bare GaN(10-10), Cl atom (in Cl4Si2; bonded to Si, and to Ga of the surface; one of 2 alike) of reacted Si2Cl6 (split into Cl4Si2 (on Ga and N) and 2 × Cl (on Ga)), coverage 1.01 per nm²
functional: PBEsol ΔSCF on r2SCAN+rVV10 geometries
remark: not checked against measurements; other products may be lower
Cl 2p3/2 binding energy minus that of Cl bonded to Si in gaseous Si2Cl6: -1.16 eV

amorphous gallium-zinc oxide (2:1 Ga:Zn), Zn atom (bonded to 4 O; to 5 O without the defect; 2.32 Å from the defect) at an O vacancy (charge +2; the missing O was bonded to 2 Ga and 1 Zn; nearest metals Ga at 1.8 Å, Zn at 2.3 Å, Ga at 2.4 Å, Ga at 3.1 Å and Ga at 3.1 Å)
functional: LAK on r2SCAN geometries
remark: such values missed their lab check; a learned potential made the glass
nuclear quadrupole coupling constant C_Q of ⁶⁷Zn: 19.2 MHz